Simulation summary

Formula & Symmetry & System & Theory & Remark & Formation energy [eV/atom] \\
\hline
tetragonal LaInOSe$_{2}$ & P4/nmm, no. 129 & - & BLYP & doubtful: it includes the strain energy of another functional's geometry & -1.9 \\
monoclinic Ga$_{4}$Al$_{2}$P$_{3}$Sb$_{3}$ & Cm, no. 8 & - & r2SCAN & - & -0.3 \\
monoclinic ScHf$_{3}$Te$_{8}$ & C2/m, no. 12 & - & r²SCAN-L & doubtful: it includes the strain energy of another functional's geometry & -1.0 \\
VW2GeSi5 & Fmm2 & - & r2SCAN & - & -0.3 \\
tetragonal BeCuAgCl$_{4}$ & I-4, no. 82 & - & PET-OMAD-S (machine-learned potential) & - & -0.9 \\
monoclinic VCl$_{3}$ & C2/m, no. 12 & sheet, 1 layer & r²SCAN+D3(BJ) & doubtful & -1.6 \\
Hf3ZrTi2Ge3 & Amm2 & - & r2SCAN & - & -0.7 \\
trigonal Sc$_{4}$C$_{2}$F$_{3}$ & P-3m1, no. 164 & - & r²SCAN+D3(BJ) & - & -2.4 \\
monoclinic Sc$_{4}$Ni$_{6}$Sn$_{3}$Ge & Pm, no. 6 & - & PBEsol & - & -0.7 \\
tetragonal Ag$_{5}$Cu$_{3}$ & I4mm, no. 107 & - & OFR2 & doubtful: it includes the strain energy of another functional's geometry & 0.1 \\
hexagonal SrTiSn$_{3}$ & P6$_{3}$/mmc, no. 194 & - & SevenNet-l3i5 (machine-learned potential) & - & -0.4 \\
monoclinic NiAu$_{2}$ & C2/m, no. 12 & - & HSE06 & doubtful: it includes the strain energy of another functional's geometry & 0.0 \\
orthorhombic LaPtGe$_{2}$ & Cmcm, no. 63 & - & PBEsol & - & -1.0 \\
rhombohedral TiPd$_{4}$Al$_{3}$ & R-3m, no. 166 & - & WC & doubtful: it includes the strain energy of another functional's geometry & -0.8 \\
monoclinic Sc$_{4}$SbTeSeS & P2/m, no. 10 & - & PBEsol & - & -1.5 \\
LaRhPtAl2 & P4/nmm & - & r²SCAN+rVV10 & doubtful: it includes the strain energy of another functional's geometry & -1.1 \\